First-principles data

With mBEEF, we obtain for the (11-20) Ni3GeSi surface (P-6m2, No. 187) (film 5.7 angstroms in thickness) (remark: doubtful: it includes the strain energy of another functional's geometry) a γ_surf of 1.7 J/m².
With HSE, we obtain for the Vac_O^{×} defect (site 1 of 2) in LiCO2 (P21/c, No. 14) (32-atom simulation cell) a calculated gap between the highest occupied and lowest unoccupied levels of 2.968 eV.
With GGA-PBEsol, we obtain for the (100) Cu5AgNi surface (I4mm, No. 107) (film 3.9 angstroms in thickness) a N(E) within ~0.2 eV of EF of 0.573 states/eV per atom, a spin polarization near the Fermi level of -33.03 % and a largest single-site spin moment (m_max) of 0.642 Bohr magnetons.
Calculations on dihafnium silicide (I4/mcm, No. 140) with r2SCAN+rVV10 yield a N(E) within ~0.4 eV of EF of 0.394 states/eV per atom.
Calculations on the (100) ordered In0.75Al0.25Sb surface (C2/m, No. 12) (film 21.0 angstroms in thickness) with GGA-PBEsol yield a work function φ of 4.5 eV.
With r²SCAN, we obtain for the Vac_N^{×} defect in Hf4NO (P-1, No. 2) (36-atom simulation cell) an average outward breathing displacement of the defect's nearest neighbours of 0.036 Å and a largest displacement of a host atom of 0.064 Å.
With GGA-PBEsol, we obtain for the (100) surface of BaMnPF (P4/nmm) (7.9 Å film) a γ_surf of 0.8 J/m².
Calculations on ordered Cd0.8Hg0.2S0.8Se0.2 (R3m, No. 160) with PET-OMAD-S (machine-learned potential) yield a lowest zone-centre optic mode frequency (negative when imaginary) of 20.90 cm^-1.
Calculations on In6P5As (C2, No. 5) with GGA-PBEsol (remark: without LO-TO splitting) yield a highest-frequency Γ mode without LO–TO splitting of 332 cm^-1.
Calculations on the Vac_Al^{×} defect (site 3 of 4) in aluminium (P31m, No. 157) (54-atom supercell, referenced to the pure elements) with HSE (remark: doubtful: it includes the strain energy of another functional's geometry) yield a formation energy E_f of 0.7 eV.
With MACE-MPA-0 (machine-learned potential), we obtain for the (010) GaPd2Ca2 surface (C2/c, No. 15) (film 8.5 angstroms in thickness) a γ_surf of 0.9 J/m².
Calculations on Pb substituting for Ti (site 3 of 3) in Hf2Zr2Ti3N7 (R3m) (16.7% Pb) with r2SCAN+SOC yield a N(E) within ~0.4 eV of EF of 0.309 states/eV per atom.
Calculations on the La_Pt^{×} defect (site 1 of 3) in ordered LaPt2Sn0.5Si1.5 (P-4m2, No. 115) (30-atom simulation cell) with GGA-PBEsol yield a N(E) within ~0.4 eV of EF of 0.470 states/eV per atom.
With WC, we obtain for As substituting for Pb in PtPb2 (I4/mcm) (1 in 16) (remark: doubtful: it includes the strain energy of another functional's geometry) a substitution energy E_sub of 0.3 eV.
With GGA-PBEsol, we obtain for Mg substituting for Bi in SrPd2Bi (R-3m) (1 in 8) a substitution energy E_sub of 0.1 eV.
Calculations on Al7Ag5Sr (Imm2, No. 44) with PET-MAD-S 1.6 (machine-learned potential) yield a bulk modulus of 81 GPa.
With rVV10, we obtain for the P_Se defect in PdPtTe2Se2 (P21/c, No. 14) (1-in-8 replacement) (remark: doubtful) a substitution energy E_sub of 0.2 eV.
Calculations on a (10-11) film of PbLi2Na2Sb2 (~8 Å thick, indexed on the ordered crystal's axes) with HSE yield an ionization potential (IP) of 3.9 eV.
With AM05, we obtain for Cd substituting for Ag (next to 3 La and 6 Mg) in MgLaAg (P31m) (1 in 9) (remark: doubtful: it includes the strain energy of another functional's geometry) a substitution energy E_sub of 0.0 eV.
With r2SCAN+SOC, we obtain for the Vac_Ca^{×} defect (site 2 of 3) in ordered Sr0.25Ca0.75Au (P4/mmm, No. 123) (32-atom simulation cell) a N(E) within ~0.4 eV of EF of 0.562 states/eV per atom.
Calculations on the (010) surface of NaAlSe2 (C2/c) (13.2 Å film) with GGA-PBEsol yield a γ_surf of 0.1 J/m².
With HSE06+D3(BJ), we obtain for Ti2ZrHf3S4Se8 (P1, No. 1) (remark: doubtful: the cell may not be fully relaxed) a calculated energy gap of 0.8 eV.
With r²SCAN, we obtain for the (100) tetragonal hafnium dioxide surface (film 3.6 angstroms in thickness) (remark: doubtful: the cells may differ in a second way, such as a distortion that only some of them made, so their differences needn't come from the stated change) a γ_surf of 1.1 J/m².
Calculations on the (010) Pt3FeV2 surface (Cmmm, No. 65) (film 11.3 angstroms in thickness) with GGA-PBEsol (remark: not the ground state; doubtful) yield a net magnetic moment μ of 0.1 μB per atom.